Computed values

- wurtzite Al0.67Sc0.33N with Be on 12.5% of the cation sites and compensating vacancies on 4.17% of the N sites, stress-free, one quasi-random Al26Sc16Be6N46 cell: hybrid DFT (HSE06) (remark: the same calculation in r2SCAN+rVV10 missed its lab check) thickness-extensional coupling factor squared, k_t² 25.7 %
- bare Ru(0001) surface, reaction FC6H4NH2 → C6H5FN* + H* (by N-H scission), 1.01 nm² cell, gas at 10 Pa: transition-state theory on rev-vdW-DF2//r2SCAN+rVV10 (remark: this method missed its lab check on sticking probabilities; assumes that the H is carried off; with estimated vibrations) log10 of net reaction events per site per second at 150 °C, disregarding competing reactions 3.9, log10 of net reaction events per site per second at 250 °C, disregarding competing reactions 4.3, log10 of net reaction events per site per second at 350 °C, disregarding competing reactions 4.3, log10 of net reaction events per site per second at 450 °C, disregarding competing reactions 4.3
- thermal ALD of Rh on Rh(111) from Rh(CH2CHCHCH2)Cp, then H2O, doses: 10 Pa for 2 s then 100 Pa for 10 s, with 5 s purges: a mean-field microkinetic model on RPBE//rev-vdW-DF2 (worse than guessing on published processes) (remark: this model missed its lab check; the precursor already loosens a ligand as it lands; the model has no sink for the precursor's carbon, so any that stays limits growth; no growth of Rh, with solid C favoured; that may be false, as this functional puts deposition too far uphill) net areal density of Rh atoms added per cycle at 100 °C 0.00 atoms/nm², net areal density of Rh atoms added per cycle at 200 °C 0.00 atoms/nm², net areal density of Rh atoms added per cycle at 300 °C 0.010 atoms/nm², net areal density of Rh atoms added per cycle at 400 °C 0.013 atoms/nm²
- gaseous Zn(NHtBu)2, name: bis(tert-butylamido)zinc: ωB97M-V//ωB97X-D3(BJ) ΔE_relax (cation, neutral geometry → cation geometry) -0.30 eV
- clean IrO2(110), surface O atom (bonded to 3 Ir; 3.2 Å below the surface's top heavy atom; one of 6 alike): r2SCAN+rVV10 (remark: the thin slab distorts) distance from O to its nearest bonded Ir neighbour 1.92 Å, d_max(O–Ir) 2.00 Å
- hydroxylated monoclinic ZrO2(-111), with 4.5 bridging OH per nm², surface Zr atom (bonded to 6 O, and to S of the adsorbate; 1.7 Å below the adsorbate-free surface's top heavy atom) beside reacted EtSH (split into C2H5S (on Zr) and H (on O)), coverage 0.75 per nm²: HSE06 ΔSCF on r2SCAN+rVV10 geometries (remark: its lab check passed, but had no case like this; other products may be lower; less sure for a transition metal in a compound) Zr 3d5/2 binding energy shift relative to the substrate peak -0.22 eV
- amorphous SiOCN (hydrogen content 11 at.%, cell composition Si40O40N18C10H14), reaction Si-N + HF → Si-F + H-N of one molecule with one Si-N bond, at one 1.75 Å bond picked for a low product, with the attacked Si bonded to 2 O and 2 N, and the leaving N to 3 Si at angles of 125° and 126° to the bond: r2SCAN+rVV10 (remark: not checked against measurements; the glass is a bond-switching model) energy of the pre-reaction complex relative to the gas-phase molecule and the bare glass -0.48 eV
- pristine Mo(110), Ga atom (bonded to 3 C, and to 3 Mo of the surface) of intact adsorbed GaEt3, coverage 0.89 per nm²: r2SCAN ΔSCF on r2SCAN+rVV10 geometries (remark: not checked against measurements; at best metastable, as a reacted form is lower) core-level Ga 2p3/2 binding-energy shift (relative to Ga bonded to 3 C in gaseous GaEt3, after adding the adsorbate-free surface's work function) -2.12 eV, initial-state part of the Ga 2p3/2 shift (relative to Ga bonded to 3 C in gaseous GaEt3, after adding the adsorbate-free surface's work function) 0.83 eV, final-state (screening) part of the Ga 2p3/2 shift (relative to Ga bonded to 3 C in gaseous GaEt3, after adding the adsorbate-free surface's work function) -2.95 eV
- amorphous Si3N4 with 4.3 NH2 and 4.3 NH per nm², (cyclopentadienyl)tris(dimethylamido)hafnium adsorbed on a full inhibitor layer of CF3COOH (bound by CF3COOH + NH2* → C2O2F3* + NH3; 3.4 per nm²), less one molecule per cell,, 1.16 nm² cell, gas at 10 Pa: transition-state theory on rev-vdW-DF2//r2SCAN+rVV10 (remark: not checked against measurements; one patch of a glass that a learned potential made; the slab has a lower form; with estimated vibrations) log10 of the fractional coverage of physisorbed or chemisorbed intact molecules in equilibrium with the gas at 250 °C, not counting reactions -7.6
- initially bare Si0.5Ge0.5(100), with buckled dimers (p(2×2)), after adsorbing 8.2 Br per nm², 1.23 nm² cell: r2SCAN+rVV10 (remark: a rebuilt layer, which a real surface needn't reach; from a provisional projection; one random arrangement of the alloy) mean ICOHP for Br-Si pairs where the added Br binds to 1 Si -6.56 eV, mean ICOBI per Br–Si bond, added Br with 1 Si neighbours 0.94
- H interstitial in amorphous In-Ga-Zn-O (In:Ga:Zn = 2:2:1), mean over 3 sites with 2 In + 1 Ga around the hydroxyl's O, Fermi level at the conduction band minimum, against ½H2: hybrid DFT (HSE06) (remark: a learned potential made the glass; not checked against measurements) formation energy of the defect in the +1 charge state -0.40 eV
- CoSi (P2_13), F atom occupying a Si lattice site (F_Si): DFT-PBEsol (remark: not checked against measurements; it's magnetic in only some functionals) formation energy relative to the most stable F site in the extreme Co-rich limit, where a native defect has zero formation energy 0.00 eV, formation energy relative to the most stable F site in the extreme Si-rich limit, where a native defect has zero formation energy 2.92 eV, formation energy relative to the most stable F site, at the midpoint of the chemical potential range 0.88 eV
- ZnInGaO4 (R3m), Li atom occupying an In lattice site (Li_In), ordered model, charge -2: DFT (r2SCAN) Li off-site displacement Δr 0.00 Å
- methylated amorphous SiO2 (a model of SiOCH), with 2.8 Si-CH3 and 1.4 OH per nm², reaction O-H* + CoCp2 → O-Co(C5H5)* + CpH (CoCp2 = bis(cyclopentadienyl)cobalt) at a full inhibitor layer of acetic acid (bound by AcOH + OH* → C2H3O2* + H2O; 0.7 per nm²), 1.45 nm² cell, gas at 10 Pa: transition-state theory on rev-vdW-DF2//r2SCAN+rVV10 (remark: not checked against measurements; one patch of a glass that a learned potential made; the slab may have a lower form; with estimated vibrations) E_a for desorption of the gaseous product (Arrhenius, 250 °C) 1.05 eV, log10 k in s⁻¹ for the product desorption step at 250 °C 9.1
- electron-impact fragmentation of free [AlF3]2 into the AlF3⁺ cation and the AlF3⁻ anion: CCSD(T)//ωB97X-D3(BJ) (remark: not checked against measurements) E_th (thermochemical, 0 K) 15.78 eV
- the aqueous cleavage of the Si-N bond of Si(NHSiH3)2F-NHSiH3 (a cluster model of silicon nitride) by H3PO4, 3 further explicit waters, etchant at 1 mol/L, an alternative to the lowest path found, associative path: r2SCAN-D4/SMD//B3LYP-D4 (remark: this method missed its lab check; ωB97M-V's Si-N barriers are far below those from measured etch rates) free energy of activation ΔG_act (25 °C, max. rise from reactants or any prior minimum) 46.4 kJ/mol